Computed values

At the ωB97X-D3(BJ) level, gaseous As(NCO)3 (name: tris(isocyanato)arsine) shows a As-N distance (center to ligand) of 1.839 Å, a smallest N-As-N angle of 94 degrees and a largest N-As-N angle of 97 degrees. At the ωB97X-D3(BJ) level, gaseous As(NMe2)3⁺ (doublet, cation of: tris(dimethylamino)arsine) shows a As-N distance (center to ligand) of 1.799 Å and a N-As-N angle of 104 degrees. According to ωB97X-D3(BJ), gaseous As(NH2)2⁻ (singlet, anion of: diamidoarsenic) has a As-N distance (center to ligand) of 1.926 Å and a N-As-N angle of 102 degrees. At the ωB97X-D3(BJ) level, gaseous As(NMe2)2⁺ (singlet, cation of: bis(dimethylamido)arsenic) shows a As-N distance (center to ligand) of 1.749 Å and a N-As-N angle of 107 degrees.